DFT results

## orthorhombic ordered PbHf0.5Ti0.5O3 in Pmm2, No. 25
WC results
remark: doubtful: it includes the strain energy of another functional's geometry
E_f: -2.45 eV per atom

## rhombohedral HfVN2 in R-3m, No. 166
TPSS results
remark: doubtful: it includes the strain energy of another functional's geometry
E_f: -1.42 eV per atom